Computed values

HSE12 predicts that the hexagonal Sc3RhGa3Si2 (10-10) surface in P-62m, hexagonal (17.0 Å film) has a calculated Eg of 0.00 eV.
GAM predicts that Pb at the In position in trigonal InGa2AlP4 in P3m1, trigonal (1 in 4) has a ΔE_sub of 1.79 eV.
DFT-HSE06 predicts that the (11-20) surface of Ti2NbMoC4 in R-3m (7.7 Å film) (remark: doubtful: it includes the strain energy of another functional's geometry) has a surface energy of 3.42 J/m2.
DFT-HSE06 gives a 2D sheet of orthorhombic FeGeOSe in Pca2_1, orthorhombic (1 layer) (remark: not the ground state; doubtful: it includes the strain energy of another functional's geometry) a formation energy from the elements of -0.80 eV per atom.